Simulation summary

| compound | space group | case | method | remark | result |
|---|---|---|---|---|---|
| an extra Ge atom in amorphous Ta50Si20N30 | - | relaxed from the largest voids, mean over sites | RPBE on r2SCAN geometries | not checked against measurements; a learned potential made the glass; the glass settled further at some sites | incorporation energy with respect to bulk Ge 0.88 eV |
| reaction Ru(acac)3* → Ru(CH3C(O)CHC(CH2)O)(acac)2* + H* on Ru(10-15) precovered with 8.9 H per nm² | - | 1.69 nm² cell, acac: acetylacetonate | harmonic transition-state theory on r2SCAN+rVV10//rev-vdW-DF2 | the same calculation in rev-vdW-DF2 missed its lab check on clean surfaces' barriers; may be too fast, as any rise to the separated fragments isn't counted | lg(k_fwd/s⁻¹) at 200 °C 12.4; lg(k_fwd/s⁻¹) at 300 °C 12.4; lg(k_fwd/s⁻¹) at 400 °C 12.5; base-10 logarithm of the reaction probability per incident gas molecule at 300 °C, if not blocked by the layer 0.0 |
| wurtzite-phase Zn0.67Mg0.33O in which selenium occupies 2.08% of the anion positions | - | 0 GPa, one Zn32Mg16O47Se quasirandom supercell, lowest of the unconstrained ferroelectric switching paths found, 48 formula units | r2SCAN+rVV10 | - | average volume per cation in the transition-state structure 24.16 Å3; c/a ratio at the transition state 1.574; computed band gap (at the transition state) 1.82 eV |
| 4H-SiC | P6_3mc, #186 | Mg–Mg defect pair (Mg_Si–Mg_Si), 4H polytype, charge 0, spin 2, on the hexagonal site of Si and the quasi-cubic site of Si, about C1 symmetry, nucleus: Mg with 4 C at 2.06 to 2.13 Å, part of the defect, 2.06 Å from the atom with the most spin | PBEsol on HSE06 geometries | a state with opposed spins is lower; the ground state is unsure; the isotropic part lacks core polarization | isotropic part of the ²⁵Mg hyperfine tensor 1.77 MHz; b(²⁵Mg) = (A∥ − a)/2 0.47 MHz |